Simulation summary

CuPt-ordered InGaP2 (R3m) / DFT-PBEsol / V/N: 22.7 Å3/atom
V<sub>4</sub>InC<sub>3</sub> (P6<sub>3</sub>/mmc, hexagonal), +4.5% biaxial strain in the (0001) plane / PET-OMAD-S (machine-learned potential) / V/N: 11.4 Å3/atom